| crystal | symmetry | system | method | remark | result |
|---|---|---|---|---|---|
| t-HfO2 | - | boron incorporated on the oxygen sublattice | DD-RSH-CAM | an unsure finite-size correction | ε(3−/5+) − Ev 5.25 eV; Ec − ε(3−/5+) 2.07 eV |
| β-Si3N4 | P63/m | vacancy of Si, net spin 2 μB at charge 0 and 1 μB at charge -1 | r2SCAN | this method missed its lab check | ε(−/0) − Ev 0.64 eV; Ec − ε(−/0) 4.35 eV |
| 4H-SiC | P63mc, #186 | beryllium incorporated on the carbon sublattice, quasi-cubic (k) C site, total magnetic moment 0 μB for q = +2 and 1 μB for q = +1, metastable configuration for q = +1 | HISS | it has rearranged away from the named sites; one charge is never the lowest (negative U); this method missed its lab check | ε(+/2+) − Ev 1.76 eV; Ec − ε(+/2+) 1.92 eV |
| ZrO2 | P42/nmc, #137 | hafnium incorporated on the zirconium sublattice | HSE06 | spin-orbit coupling matters here, and is left out; less sure for a partly filled d or f shell; the carriers may be the host's own; a charge may not be stable; the host's gap may be too narrow | ε(0/2+) − Ev 1.40 eV; Ec − ε(0/2+) 4.34 eV |